I trapped at a vacancy of Ti in TiN (Fm$\bar{3}$m, #225) (I with 6 N and 4 Ti neighbors) was studied in r²SCAN, where its minimum I-N distance equals 2.27 Å, its minimum I-Ti distance equals 2.61 Å and its distance from I to the nearest ideal Ti lattice site (vacant) equals 0.42 Å.